r²SCAN gives an ordered alloy formed by replacing 1 out of every 2 Ge atoms with Sn in Ge (Fd-3m) (neutral GeSn cell of symmetry F-43m, in shear on (111) along [11-2], other stresses relaxed) a bond distance r_Ge–Sn (bond with the largest elongation, shear strain 17.5%) of 2.695 angstrom, a bond distance r_Ge–Sn (bond with the largest elongation, shear strain 21%) of 2.701 angstrom, a bond distance r_Ge–Sn (bond with the largest elongation, shear strain 24.5%) of 2.705 angstrom, a bond distance r_Ge–Sn (bond with the largest elongation, shear strain 28%) of 2.712 angstrom and a bond distance r_Ge–Sn (bond with the largest elongation, shear strain 31.5%) of 2.720 angstrom.